{"compound": "intermediate in the aqueous cleavage of the Si-O bond of SiF-O at a corner of the cube Si8O12, whose other corners bear H (a cluster model of SiO2) by HF with H3O⁺", "system": "3 further explicit waters, etchant at 1 mol/L, its parts already together, associative path; at this point: adduct", "method": "ωB97M-V/SMD//B3LYP-D4", "Si-O WBO (bond to leaving group)": 0.61, "net atomic charge of the silicon centre from intrinsic atomic orbitals [e]": 1.96, "IAO-derived partial atomic charge on the O being displaced [e]": -0.98}
{"compound": "HfZrO4 (HZO)", "space_group": "Pc", "system": "W_Hf defect, polar orthorhombic phase, Hf and Zr in alternate (001) planes, charge -1, spin 3/2, about C1 symmetry, nucleus: O with 2 Zr at 2.01 to 2.14 Å and 1 W at 2.06 Å, 2.06 Å from the atom with the most spin", "method": "HSE06", "¹⁷O isotropic hyperfine coupling constant [MHz]": -1.54, "¹⁷O dipolar hyperfine coupling T (A∥ = a_iso + 2T) [MHz]": 2.03, "local spin population from Voronoi analysis [electrons]": 0.108, "site-projected net spin of p character (PAW sphere) [electrons]": 0.017}
{"compound": "reaction Al(dmap)(CH3)* → Al(dmap)* + CH3* on Al-terminated NiAl(100)", "system": "dmap: 1-dimethylamino-2-propoxide", "method": "rev-vdW-DF2", "remark": "this method missed its lab check; no saddle was found on the path", "energy of the highest point on the proposed path relative to the adsorbed reactant [eV]": 0.18}
{"compound": "bixbyite indium oxide", "system": "Ag_In defect, charge -1, spin 1/2, on the In site with 6 O at a mean 2.19 Å, about C2 symmetry", "method": "PBEsol on HSE06 geometries", "spin population summed over all Ag atoms [electrons]": 0.43, "spin population summed over all In atoms [electrons]": 0.01, "spin population summed over all O atoms [electrons]": 0.56}
{"compound": "the reaction Co(CO)3(NO)* → Co(CO)2(NO)* + CO* on Co/Si-terminated CoSi(100) precovered with 4.3 I per nm²", "system": "1.17 nm² cell", "method": "harmonic transition-state theory on RPBE//rev-vdW-DF2", "remark": "the surface itself rearranges; an adsorbed state may be short-lived; the barrier may be far too high, as the top wasn't joined to the reactant; no saddle, as the path falls straight to the products; may be too fast, as any rise to the separated fragments isn't counted; the reactant is unbound in this method, so this means little", "log10 kf(200 °C) in s⁻¹": 5.6, "log10 kf(300 °C) in s⁻¹": 6.8, "log10 kf(400 °C) in s⁻¹": 7.7}
{"compound": "elementary step SiBr3N(CH3)2* → N(CH3)2* + SiBr3* over Mo/Si-terminated MoSi2(110) (tetragonal phase)", "method": "RPBE//rev-vdW-DF2", "remark": "not checked against measurements; an adsorbate has partly split", "reaction energy at infinite separation of the adsorbed species [eV]": -0.12}
{"compound": "dissociation of SiH4* into SiH3* and H* on the Si-terminated C54 TiSi2(111) surface precovered with 15.4 F atoms/nm²", "system": "1.36 nm² cell", "method": "rev-vdW-DF2", "remark": "the layer has a lower arrangement that the search missed; the surface itself rearranges; counts from the reactant's rearranged layer; may include a further rebuilding of the surface; the barrier may be too low, as DFT didn't follow the whole path", "length of the breaking Si-H bond in the transition state [Å]": 1.93, "modulus of the imaginary harmonic frequency of the transition structure on a rigid slab [cm⁻¹]": 349, "q_ads(TS), net Bader charge [e]": -0.19, "ZPVE correction to the forward barrier height [eV]": -0.02}
{"compound": "hydroxylated β-Ga2O3(010), with 5.8 terminal OH and 5.8 bridging OH per nm²", "system": "reaction OH* + N2H4 → NHNH2* + H2O (surface group's replacement), 1.37 nm² cell", "method": "RPBE//r²SCAN+rVV10", "remark": "not checked against measurements; the barrier may be largely the molecule's release from another site; the path ends above the lowest product, and the step's own rise may be far lower", "ΔE‡_overall, largest rise from any state to a subsequent one, desorption step included [eV]": 1.43}
{"compound": "SiH4* → SiH3* + H* on Ru(0001) with 3.1 nm⁻² of preadsorbed N,N'-dimethylacetamidinate", "system": "1.59 nm² cell, Me-amd: N,N'-dimethylacetamidinate", "method": "r²SCAN+rVV10//rev-vdW-DF2", "remark": "not checked against measurements; an adsorbed state may be short-lived; it may split as it lands", "reaction energy at infinite separation of the adsorbed species [eV]": -0.73}
{"compound": "amorphous Ga-Zn oxide (Ga:Zn = 2:1)", "system": "O atom (bonded to 3 Ga; 3.57 Å from the defect) at interstitial H (charge -1; as a hydroxyl; nearest metals Ga at 2.3 Å, Zn at 2.4 Å, Ga at 2.5 Å, Ga at 2.5 Å and Zn at 2.7 Å)", "method": "LAK on r²SCAN geometries", "remark": "such values missed their lab check; a learned potential made the glass; metals trap two of the electrons; includes a lasting rearrangement of the glass", "¹⁷O C_Q [MHz]": 5.99}
{"compound": "Ge:V (Fd-3m, [V] = 3.4×10²⁰ cm⁻³, 0.781% of Ge sites)", "system": "periodic array of neutral dopants, at the undoped r2SCAN lattice, no spin-orbit coupling, conduction band edge taken at L", "method": "r2SCAN", "remark": "the same calculation in HSE06 missed its lab check", "absorption-edge blueshift for the pristine host with as many holes and a uniform compensating background [eV]": 0.420, "optical effective mass of the undoped host with the same number of holes in a jellium background [mₑ]": 0.267, "unscreened free-carrier plasma energy of the dopant-free host under p-type jellium doping to the same carrier concentration [eV]": 1.33}
{"compound": "the reaction CH3F* → CH3* + F* on Al/Ru-terminated RuAl(110)", "method": "harmonic transition-state theory on optB88-vdW//rev-vdW-DF2", "remark": "the same calculation in rev-vdW-DF2 missed its lab check on barriers; the saddle is mainly another motion than the bond's breaking; further bonds break past the saddle", "log10 kf(200 °C) in s⁻¹": 6.9, "log10 kf(300 °C) in s⁻¹": 7.8, "log10 kf(400 °C) in s⁻¹": 8.4, "base-10 logarithm of the per-site reverse rate constant in s⁻¹ at 300 °C and unit coverages": -4.2, "log10 γ at 300 °C, γ = reaction probability per gas-surface collision": -4.2}
{"compound": "SiO2/4H-SiC(11-20) interface", "system": "Si atom (bonded to 2 O at 1.64 to 1.68 Å, 1 C at 1.94 Å and 1 Si at 2.52 Å; 1.5 Å from the defect's centre; 0.9 Å into the amorphous SiO2 from the interface) at an O vacancy (charge 0; 2.2 Å into the amorphous SiO2 from the interface) in a stack", "method": "PBEsol ΔSCF on HSE06 geometries", "remark": "atoms' shifts narrowly missed their lab check; one small model of the interface; the frozen core made Si's shifts 12% too large in test molecules; includes this model's interface dipole", "EB(Si 2p) − ⟨EB⟩(Si 2p inside defect-free 4H-SiC) [eV]": 1.10, "initial-state Si 2p CLS vs. the mean line of the defect-free 4H-SiC interior [eV]": 0.77, "core-hole relaxation contribution to the Si 2p chemical shift vs. the defect-free 4H-SiC interior average [eV]": 0.33}
{"compound": "clean rhenium (0001) surface", "system": "ordered monolayer of the amine C18H39N (R-NH2 → RNH2*, R = octadecyl), 3.81 molecules per nm², 1 per cell", "method": "optB88-vdW on rev-vdW-DF2 geometries", "remark": "not checked against measurements; noisy by about 0.05 eV", "bare-surface work function Φ0 [eV]": 5.26}
{"compound": "H-terminated Si(100)-(2×1) with one H per dimer atom", "system": "reaction Si-H* + Al(acac)3 → Si-Al(acac)2* + Hacac (ligand exchange on a hydrogen-ended surface), 1.18 nm² cell", "method": "RPBE//r²SCAN+rVV10", "remark": "not checked against measurements; crowded by its periodic images", "Ea (from the adsorbed state) [eV]": 2.66, "transition-state energy relative to the separated reactants [eV]": 3.30, "activation barrier for the reverse reaction, starting from the adsorbed products [eV]": 0.12}
{"compound": "hydroxylated α-cristobalite SiO2(101) (single silanols, 4.9 OH/nm²)", "system": "reaction O-BCl2* + H2O2 → O-BCl(OOH)* + HCl (co-reactant's ligand exchange; following O-H* + BCl3 → O-BCl2* + HCl; the grafted B is bonded to one O of the surface), 1.63 nm² cell", "method": "r²SCAN+rVV10", "new B-O bond length in the product [Å]": 1.37, "new H-O bond length in the product [Å]": 0.97}
{"compound": "reaction HCO* → CH* + O* on Si-terminated ZrSi2(021) (axes c < a < b)", "method": "r²SCAN+rVV10//rev-vdW-DF2", "remark": "not checked against measurements", "reaction energy at infinite separation of the adsorbed species [eV]": -2.10}
{"compound": "cubic GaP (gallium phosphide)", "space_group": "F-43m", "system": "P-site O impurity at the Lomer edge dislocation with Ga core, Burgers vector 1/2⟨110⟩, line along ⟨110⟩, glide plane (001), core structure: 5/7 ring, one defect per 15.4 Å of line", "method": "HSE06 on r²SCAN geometries", "remark": "the same calculation in r2SCAN missed its lab check in Si; includes the potential of a charged line, which depends on the cell; the crystal between the cell's cores is strongly sheared", "defect–dislocation interaction energy, attraction counted as positive, Fermi energy 0.5 eV above the valence band edge [eV]": 1.90, "defect–dislocation interaction energy, attraction counted as positive, Fermi energy 1.59 eV above the valence band edge [eV]": 1.58}
{"compound": "bond scission of adsorbed CH2C(C)OH that gives CHC(C)OH* and H* on iridium (100)", "method": "r²SCAN+rVV10//rev-vdW-DF2", "remark": "the same calculation in rev-vdW-DF2 missed its lab check", "barrier height from the adsorbed reactant to the transition state [eV]": 0.49}
{"compound": "alpha-Al2O3", "space_group": "R-3c", "system": "C on Al's site next to Mg on Al's site, charge +1, spin 1/2, about C1 symmetry, nucleus: Mg with 6 O at 1.94 to 2.27 Å, part of the defect, 1.96 Å from the atom with the most spin", "method": "PBEsol on HSE06 geometries", "CQ(²⁵Mg) [MHz]": 7.85, "local spin population from Voronoi analysis [electrons]": -0.001}
{"compound": "amorphous In-Zn mixed oxide with a molar In-to-Zn ratio of 1:2", "system": "O atom (bonded to 2 In and 2 Zn; 3.56 Å from the defect) at an O vacancy holding two H (charge +2; as one H on metal and a hydroxyl; the missing O was bonded to 2 In and 2 Zn; nearest metals Zn at 1.9 Å, In at 2.4 Å, Zn at 2.7 Å, In at 2.7 Å and Zn at 3.1 Å)", "method": "r2SCAN", "remark": "not checked against measurements; a learned potential made the glass; without the cell's charged background, about 0.2 eV higher per unit of positive charge; with the core hole its sign may differ", "O 1s BE shift (initial state only) vs. mean O BE of the defect-free film [eV]": 0.24, "initial-state O 1s core-level binding energy shift relative to the same atom in the defect-free structure [eV]": 0.29}
{"compound": "zincblende gallium arsenide", "space_group": "F-43m", "system": "V_As-C_As complex, charge +1, spin 1/2, about Cs symmetry, nucleus: Ga with 4 As at 2.45 to 2.48 Å, 4.0 Å from the atom with the most spin, mean of 2 alike", "method": "HSE06", "remark": "this charge is never the stable one", "local spin population from Voronoi analysis [electrons]": 0.015, "s contribution to the site's PAW-sphere spin magnetisation [electrons]": 0.004, "site-projected net spin of p character (PAW sphere) [electrons]": 0.007, "Nd↑ − Nd↓ in the atom's PAW sphere [electrons]": 0.002}
{"compound": "tetragonal Nb4N3", "space_group": "I4/mmm", "system": "migration of the Au interstitial", "method": "PBEsol on r²SCAN geometries", "remark": "not checked against measurements", "migration energy in the (001) plane [eV]": 3.67, "upper bound on the migration barrier for three-dimensional diffusion [eV]": 4.41, "formation energy of the highest transition state for Au migration, referenced to bulk Au [eV]": 8.73}
{"compound": "AlN(0001), with three F for every four top Al atoms", "system": "N atom (bonded to 2 H and C, and to Al of the surface; donating 2 H bonds to F) of intact adsorbed aniline, coverage 1.00 per nm²", "method": "r²SCAN+rVV10", "remark": "the slab has an unscreened polarization field; a bond of the surface opens", "bonded N–H distance [Å]": 1.03, "bonded N–C distance [Å]": 1.43, "N(adsorbate)-Al(surface) bond distance [Å]": 1.97, "shortest donated H-bond distance d(H···F) [Å]": 2.17, "vertical position with respect to the top non-H surface atom prior to adsorption [Å]": 0.1}
{"compound": "H at an interstitial site in amorphous In-Si oxide (In:Si = 14:1 at. ratio)", "method": "r2SCAN", "remark": "a learned potential made the glass; not checked against measurements; in r2SCAN it would probably ionise first at some sites", "standard deviation of the minimum single-jump activation energy across sites (H hopping among metals, charge -1) [eV]": 0.30}
{"compound": "cristobalite-like germanium diselenide", "space_group": "I-42d", "system": "B_i defect", "method": "HSE06", "nearest-neighbour distance dNN of B (neighbour: Se), charge -3 [Å]": 1.99}
{"compound": "gaseous Si(GeH3)(NMe2)3", "system": "name: tris(dimethylamino)(germyl)silane", "method": "binary-encounter-Bethe (BEB) theory on G0W0 levels//ωB97X-D3(BJ)", "remark": "not checked against measurements", "70 eV total electron ionisation (EI) cross-section [Å²]": 34.2, "100 eV total electron ionisation (EI) cross-section [Å²]": 32.8, "200 eV total electron ionisation (EI) cross-section [Å²]": 25.5, "500 eV total electron ionisation (EI) cross-section [Å²]": 14.7, "1000 eV total electron ionisation (EI) cross-section [Å²]": 8.86}
{"compound": "the reaction AlI3* → AlI2* + I* on Al-terminated Al3Ta(110) precovered with 17.9 Ta per nm²", "system": "1.4 nm² cell", "method": "harmonic transition-state theory on RPBE//rev-vdW-DF2", "remark": "may be too fast, as any rise to the separated fragments isn't counted; further bonds break past the saddle", "log10 γ at 300 °C, γ = reaction probability per gas-surface collision": 0.0}
{"compound": "one Al adatom on strained Ti(0001) (εxx = εyy = +3%)", "method": "transition-state theory on r²SCAN+rVV10 with PBEsol's prefactor", "remark": "not checked against measurements; only a scale, as the barrier is under 3 kT", "jump rate per path along the easiest diffusion direction at 25 °C [s⁻¹]": 1.4e+12, "jump rate per path along the easiest diffusion direction at 100 °C [s⁻¹]": 1.7e+12, "jump rate per path along the easiest diffusion direction at 250 °C [s⁻¹]": 2.3e+12, "jump rate per path along the easiest diffusion direction at 400 °C [s⁻¹]": 2.7e+12}
{"compound": "amorphous oxide with a metal composition of In:Ga:Zn = 2:1:3", "system": "O atom (neighbours Ga at 1.84 Å (which has 4 O), Zn at 1.87 Å (4 O), In at 2.19 Å (6 O); 2.65 Å from the defect) at an O vacancy (charge +2; the missing O was bonded to 2 In and 1 Zn; nearest metals In at 2.3 Å, In at 2.5 Å, Zn at 2.8 Å, Ga at 2.9 Å and Ga at 3.0 Å), 1 eV broadening, energy scale calibrated to ZnO's measured peak", "method": "LAK with a full core hole on r²SCAN geometries", "remark": "not checked against measurements; a learned potential made the glass", "oxygen K-edge photoabsorption cross section at peak 1 of 2 [Mb]": 0.96, "cross section at the 2nd of 2 maxima in the O K-edge NEXAFS [Mb]": 0.41}
{"compound": "cubic yttrium oxide", "system": "Sb_Y defect, on the Y site with 6 O neighbours at a mean 2.28 Å, net spin 1 μB at charge -3 and 0 μB at charge -4", "method": "DD-r²SCAN", "remark": "it has rearranged away from the named sites; one charge is never the lowest (negative U); the same atoms are lower as another defect", "(-3/-4) thermodynamic transition level above the valence band edge [eV]": 5.80, "(-3/-4) thermodynamic transition level below the conduction band edge [eV]": 1.02}
{"compound": "aqueous oxidation of the Ge-Ge bond of Ge(OGeH3)2(GeH3)-GeH3 (a cluster model of germanium under its native oxide) by H2O2", "system": "3 further explicit waters, etchant at 1 mol/L, an alternative to the lowest path found, multistep oxidation", "method": "LC-ωPBE-D3(BJ)/SMD//B3LYP-D4", "remark": "this method missed its lab check; ωB97M-V's barriers for Ge and SiGe are far above those from measured etch rates", "effective activation Gibbs energy at 25 °C (maximum rise above the lowest preceding minimum, reactants included) [kJ mol⁻¹]": 163.1}